Task: estimate the r2SCAN meta-GGA result for RuOs (P-6m2).
Answer: mean atomic volume 13.8 Å3/atom